compound & space group & case & functional & result \\
\hline
ordered Mg0.5Zn0.5O & Pmc21 & +0.8% uniaxial strain along [100] & DFT (LDA) & elastic strain energy 0.287 meV atom⁻¹; tension-positive uniaxial stress 0.987 GPa \\
LiBSe2 & P3m1 & -1.5% biaxial strain in the (0001) plane & MACE-MPA-0 (machine-learned potential) & lowest optical-branch frequency at the BZ center (negative for an imaginary mode) 73.88 cm^-1 \\